Calculated properties

## wurtzite aluminium nitride, defect pair of the N self-interstitial and Al-site B, charge 0, spin 1/2, about Cs symmetry, nucleus: Al with 5 N at 1.92 to 2.07 Å, 2.07 Å from the atom with the most spin
r2SCAN on HSE06 geometries results
quadrupole coupling eQVzz/h of ²⁷Al: 2.11 MHz
net spin on the atom (in its Voronoi cell): -0.004 electrons

## α-Al2O3 (space group R-3c), interstitial Ni, charge +1, spin 1/2, about Ci symmetry, nucleus: Al with 6 O at 1.83 to 2.03 Å, 2.81 Å from the atom with the most spin, mean of 2 alike
r2SCAN on HSE06 geometries results
quadrupole coupling eQVzz/h of ²⁷Al: 1.90 MHz
net spin on the atom (in its Voronoi cell): -0.001 electrons

## monoclinic hafnium dioxide, defect pair of Hf-site W and Hf-site Al, charge -1, spin 1, about C1 symmetry, nucleus: Al with 6 O at 1.85 to 2.12 Å, part of the defect, 3.35 Å from the atom with the most spin
r2SCAN on HSE06 geometries results
remark: the sign means little, as η is near 1
quadrupole coupling eQVzz/h of ²⁷Al: 2.41 MHz